DFT results

* AlInMn4B4 (space group Cmmm): DFT (r2SCAN) DOS within ~0.2 eV of EF 0.396 states/eV per atom, DOS spin polarization near EF -54.24 %, largest local spin magnetic moment μ_spin 2.827 μB
* NiPtFeMn (space group Pmmm): DFT (PBE) DOS within ~0.2 eV of EF 1.069 states/eV per atom, DOS spin polarization near EF -46.56 %, largest local spin magnetic moment μ_spin 3.355 μB
* SnNi2Ag (space group F-43m): RPBE DOS within ~0.2 eV of EF 0.657 states/eV per atom, average vF 5.452 10⁵ m/s
* CoTiZrSi2 (space group I-4m2): DFT-LDA DOS within ~0.2 eV of EF 1.213 states/eV per atom, largest local spin magnetic moment μ_spin 0.001 μB
* MoPI (space group P-6m2): DFT (PBE) DOS within ~0.2 eV of EF 0.831 states/eV per atom
* InTe (space group Fm-3m): DFT (r2SCAN) DOS within ~0.2 eV of EF 0.469 states/eV per atom, average vF 9.651 10⁵ m/s
* Ni2CoFe (space group Pmma): DFT (PBEsol) DOS within ~0.2 eV of EF 0.720 states/eV per atom, DOS spin polarization near EF -52.32 %, largest local spin magnetic moment μ_spin 2.683 μB
* Si3GeTa2 (space group F222): DFT (r2SCAN) DOS within ~0.2 eV of EF 0.536 states/eV per atom
* WSiC2 (space group P63mc), -4.5% uniaxial strain along [0001], other dimensions held: LAK DOS within ~0.2 eV of EF 0.422 states/eV per atom
* HfZrSi2 (space group Pmmm): LAK DOS within ~0.2 eV of EF 0.390 states/eV per atom, average vF 4.697 10⁵ m/s
* body-centered tetragonal Sn (space group I4/mmm), -3.6% uniaxial strain along [100]: WC+SOC DOS within ~0.2 eV of EF 0.548 states/eV per atom, average vF 14.67 10⁵ m/s
* L12 Ni3Ge (space group Pm-3m): DFT (PBEsol) (remark: doubtful) DOS within ~0.2 eV of EF 0.481 states/eV per atom